PET-MAD-S 1.6 (machine-learned potential) predicts that GaIn4As3N2 (C2/m) has a V/N of 18 Å3/atom.
r2SCAN+D4+SOC predicts that the MgBaPF (100) surface (P4/nmm) (8.6 Å thin film) (remark: doubtful: it includes the strain energy of another functional's geometry) has an E_surf of 0.9 J/m².